First-principles data

In2Si2O7 (C2/m), +2% strain applied along the [001] axis / r2SCAN+D3(BJ) / E_strained − E_unstrained 2.311 meV per atom / uniaxial stress (tension positive) 3.168 GPa